{"formula": "LaCa4Sr", "sg": "#123", "xc": "r2SCAN meta-GGA", "450 nm reflectance [%]": 58, "550 nm reflectance [%]": 68, "633 nm reflectance [%]": 68, "650 nm reflectance [%]": 69}
{"formula": "Sc2C", "sg": "#166", "xc": "r2SCAN meta-GGA", "450 nm reflectance [%]": 28, "550 nm reflectance [%]": 35, "633 nm reflectance [%]": 41, "650 nm reflectance [%]": 42}
{"formula": "InZrSc2B", "sg": "#123", "xc": "r2SCAN meta-GGA", "450 nm reflectance [%]": 52, "550 nm reflectance [%]": 47, "633 nm reflectance [%]": 45, "650 nm reflectance [%]": 45}
{"formula": "Ir3InB2", "sg": "Pmma", "xc": "r2SCAN meta-GGA", "450 nm reflectance [%]": 43, "550 nm reflectance [%]": 45, "633 nm reflectance [%]": 45, "650 nm reflectance [%]": 46}
{"formula": "IrRu5", "sg": "#8", "xc": "r2SCAN meta-GGA", "450 nm reflectance [%]": 73, "550 nm reflectance [%]": 70, "633 nm reflectance [%]": 67, "650 nm reflectance [%]": 66}
{"formula": "PdGeSe", "sg": "#29", "xc": "r2SCAN meta-GGA", "450 nm reflectance [%]": 54, "550 nm reflectance [%]": 56, "633 nm reflectance [%]": 56, "650 nm reflectance [%]": 55}
{"formula": "RhPd2Te6", "sg": "#162", "xc": "r²SCAN+rVV10", "450 nm reflectance [%]": 67, "550 nm reflectance [%]": 64, "633 nm reflectance [%]": 65, "650 nm reflectance [%]": 65}
{"formula": "Sr2Pd4GeBi3", "sg": "#115", "xc": "r2SCAN meta-GGA", "450 nm reflectance [%]": 30, "550 nm reflectance [%]": 48, "633 nm reflectance [%]": 65, "650 nm reflectance [%]": 66}